Simulation summary

[DFT (r2SCAN)] fcc Rh Σ9 (221)[1-10] symmetrical tilt grain boundary containing Mg, solute in place of Rh, solute density per area 2.31 nm⁻²: shortest Mg-Rh distance = 2.69 Å, Bader charge of the Mg solute = 1.62 e, expansion normal to the boundary, relative to the clean one = 0.02 Å
[G0W0@ωB97X-D3(BJ)//ωB97X-D3(BJ)] gaseous FeH(CO)3, name: tricarbonylhydridoiron (remark: not checked against measurements): binding energy of occupied level 7 (counted from the highest, with levels of like energy grouped) = 10.5 eV, binding energy of occupied level 8 (counted from the highest, with levels of like energy grouped) = 10.5 eV, binding energy of occupied level 9 (counted from the highest, with levels of like energy grouped) = 14.7 eV, binding energy of occupied level 10 (counted from the highest, with levels of like energy grouped) = 15.0 eV, binding energy of occupied level 11 (counted from the highest, with levels of like energy grouped) = 16.1 eV, binding energy of occupied level 12 (counted from the highest, with levels of like energy grouped) = 16.3 eV
[DFT (r2SCAN)] O vacancy with Mg in place of Hf beside it near the interface of monoclinic HfO2(001) on amorphous SiO2, defect depth 0.2 Å from interface 1, host m-HfO2 (remark: one site in one model; the defect moves or rebonds away from this site; a nearby site is lower; a lower state of another sort isn't counted; involves a charge at which the stack's own anions bond to each other; the same calculation in HSE06 missed its lab check): transition level above valence band of monoclinic HfO2 (+2/0) = 1.19 eV
[DD-PBE0 on HSE06 geometries] zircon-type ZrSiO4, complex formed by F at the O position and Al at the Si position, charge -1, spin 1/2, about Cs symmetry, nucleus: Al with 3 O at 1.70 to 1.71 Å and 1 F at 1.74 Å, part of the defect, 3.86 Å from the atom with the most spin (remark: the isotropic part lacks core polarization): isotropic ²⁷Al hyperfine coupling a = -0.05 MHz, axial ²⁷Al hyperfine coupling b (A∥ = a + 2b) = 0.28 MHz